Computed values

## c-Si, nickel–selenium complex (Ni_i–Se_Si), charge +1, spin 1/2, about Cs symmetry, nucleus: Se with 1 Ni at 2.43 Å and 4 Si at 2.46 to 2.68 Å, part of the defect, 2.49 Å from the atom with the most spin
DD-PBE0 on HSE06 geometries results
remark: probably depends on the cell's size; the isotropic part lacks core polarization
A_iso(⁷⁷Se): 1676 MHz
axial part b of the ⁷⁷Se hyperfine interaction (A∥ = a_iso + 2b): -5.61 MHz